Calculated properties

compound; space group; system; functional; remark; result
Sn4AsI5; C2/m, no. 12; -; PET-OMat-S (machine-learned potential); without LO-TO splitting; highest optical phonon frequency at Γ 145 cm^-1
ZnFe6Ge; P4/mmm, no. 123; under biaxial strain of -0.8% in the (001) plane; LDA; -; "density of states N(E) averaged over approximately EF ± 0.2 eV 0.699 states/eV per atom; spin polarization near EF -1.52 %; maximum spin magnetic moment on a single atom 2.330 μB"
GaInZrY; F-43m, no. 216; -; MACE-MPA-0 (machine-learned potential); -; formation energy per atom -0.4 eV atom⁻¹
Ti3Pt; P63/mmc; -; LDA; -; density of states N(E) averaged over approximately EF ± 0.2 eV 1.340 states/eV per atom
ordered In0.5Al0.5Sb; Cmmm, no. 65; -; HSE06; doubtful; "density of states N(E) averaged over approximately EF ± 0.2 eV 0.426 states/eV per atom; average band velocity magnitude at EF 8.272 10⁵ m/s"
Nb5Hf2; R-3m, no. 166; -; MACE-MPA-0 (machine-learned potential); -; "stiffness matrix element C11 119.1 GPa; stiffness matrix element C12 149.7 GPa; stiffness matrix element C13 120.8 GPa; stiffness matrix element C33 130.3 GPa; stiffness matrix element C44 19.80 GPa"
AlTaO4 (aluminum orthotantalate); F-43m, no. 216; constrained to the GaTaO4 lattice; r2SCAN+D3(BJ)-ATM; -; "lowest ω_opt(Γ) (< 0 if imaginary) 136.5 cm^-1; direction-averaged optical dielectric constant 2.138; directionally averaged long-wavelength refractive index 1.462; ne − no 0.000"
Sc2Ag3; I4/mmm; at 7.5 GPa; PET-OMat-S (machine-learned potential); -; lowest ω_opt(Γ) (< 0 if imaginary) 99.12 cm^-1
CrPbS2; R-3m; -; HSE06; -; "density of states N(E) averaged over approximately EF ± 0.2 eV 0.229 states/eV per atom; spin polarization near EF 45.47 %; maximum spin magnetic moment on a single atom 2.958 μB"
AlGaIn2AsSb3; Cm, no. 8; -; PBEsol; -; "longitudinal acoustic velocity (polycrystalline average) 3.996 km/s; isotropic aggregate VS 2.217 km/s; θD from elastic constants 236.8 K"
Ta2NaKO6; Fm-3m, no. 225; -; r2SCANh; -; calculated minimum direct band gap 3.463 eV
WC-type tantalum(IV) carbide; -; [11-20], [1-100] shear strain component = +3.38%; r²SCAN; -; "density of states N(E) averaged over approximately EF ± 0.2 eV 0.792 states/eV per atom; average band velocity magnitude at EF 3.792 10⁵ m/s; energy difference ΔE with respect to the unstrained lattice 7.585 meV per atom; shear stress component 6.182 GPa"
GaIn2Te3; P-3m1, no. 164; ε_biax = +2% in the (0001) plane, all other strains zero; r²SCAN; -; ρ(300 K) 55 μΩ-cm
SnAl2ZnO6; P-3m1, no. 164; under biaxial strain of +0.8% in the (0001) plane; LDA; -; calculated bandgap energy 0.0 eV
ZrScMg; P4/nmm, no. 129; -; HSE06; -; calculated bandgap energy 0.0 eV
Al4NAs3; Amm2, no. 38; under biaxial strain of +1% in the (010) plane; PBEsol; -; lowest ω_opt(Γ) (< 0 if imaginary) 63.40 cm^-1
Nb2InYO8; P2, no. 3; -; HSE06+BSE; -; "electron–hole binding energy of the lowest direct excitonic state 0.470 eV; refractive index at λ = 589 nm from the Bethe–Salpeter equation 2.270"
BaLi2Se2; P-3m1, no. 164; -; HSE06; -; calculated minimum direct band gap 3.824 eV
ScY4; I4/m, no. 87; -; PBEsol; -; formation energy per atom 0.0 eV atom⁻¹
Nb2CrRu; Fm-3m; -; r2SCAN+rVV10; doubtful; average band velocity magnitude at EF 4.073 10⁵ m/s
AlB2-type scandium diboride; -; under biaxial strain of +1.6% in the (0001) plane; LDA; -; "density of states N(E) averaged over approximately EF ± 0.2 eV 0.302 states/eV per atom; average band velocity magnitude at EF 6.011 10⁵ m/s; energy difference ΔE with respect to the unstrained lattice 8.349 meV per atom; mean in-plane stress σ∥ (positive = tensile) 8.486 GPa"
Hf2TaMoC4; I4/mmm; -; PBEsol; -; "stiffness matrix element C33 649.3 GPa; stiffness matrix element C44 182.4 GPa; polycrystalline Poisson's ratio ν (Hill average) 0.213; longitudinal acoustic velocity (polycrystalline average) 6.785 km/s; isotropic aggregate VS 4.099 km/s; θD from elastic constants 601.3 K"
GaY2La; P4/mmm, no. 123; -; PBEsol; -; "mean ρ0 × λ over crystal directions 14.30 10⁻¹⁶ Ω m²; in-plane ρλ product 13.25 10⁻¹⁶ Ω m²; ρ × λ parallel to the c axis 17.00 10⁻¹⁶ Ω m²; polycrystalline Poisson's ratio ν (Hill average) 0.224; longitudinal acoustic velocity (polycrystalline average) 3.730 km/s; isotropic aggregate VS 2.225 km/s"
L12 Pt3Ag; Pm-3m; +1% uniaxial strain along [110]; optB88-vdW; -; lowest ω_opt(Γ) (< 0 if imaginary) 113.0 cm^-1